Computed values

According to detailed balance with unit sticking on r²SCAN+rVV10//rev-vdW-DF2, Al(CH3)2Br adsorbed on Al-terminated D023-ZrAl3(110) (remark: the same calculation in rev-vdW-DF2 missed its lab check on binding energies; some starts fell apart, so it may be short-lived) has a log10 of the desorption rate constant in s⁻¹ (200 °C) of 0.7, a log10 of the desorption rate constant in s⁻¹ (300 °C) of 3.6 and a log10 of the desorption rate constant in s⁻¹ (400 °C) of 5.7. According to HSE06-D3(BJ)//r²SCAN+rVV10, the etch step (*O)3Si(CF3) + HF(g) + H2O(g) → (*O)3SiF + CHF3(g) + H2O(g) (HF replacing CF3, with H2O as the proton's relay) on α-cristobalite SiO2(101) at a single-silanol coverage of 4.9 groups/nm² (1.63 nm² cell) (remark: not checked against measurements) has a reaction energy (from the separated reactants to the separated products) of -1.80 eV. At the HSE06 on r²SCAN geometries level, an In atom (bonded to 5 O and 1 H; to 6 O without the defect; 2.01 Å from the defect) at an O vacancy holding one H (charge -1; as H on metal; the missing O was bonded to 3 In and 1 Ga; nearest metals Ga at 1.7 Å, In at 2.0 Å, In at 2.4 Å, In at 2.7 Å and In at 2.9 Å) in amorphous indium-gallium oxide (1:1 In:Ga) (remark: such values missed their lab check, which had only other elements; a learned potential made the glass; the structure isn't a minimum in HSE06; it may ionize in a larger cell; metals trap two of the electrons, and in HSE06 such forms are almost never as stable as charge +1) shows a quadrupole coupling C_Q of ¹¹⁵In of 121 MHz. According to r²SCAN on HSE06 geometries, Ge on Y's site next to a vacancy of O in cubic Y2O3 (Ia-3) (charge 0, spin 1/2, on the Y site with 6 O at a mean 2.28 Å, about C1 symmetry, nucleus: O with 1 Ge at 1.92 Å and 3 Y at 2.31 to 2.44 Å, 1.92 Å from the atom with the most spin) (remark: this charge is never the stable one) has a quadrupole coupling eQVzz/h of ¹⁷O of -3.08 MHz and a net spin on the atom (in its Voronoi cell) of 0.043 electrons.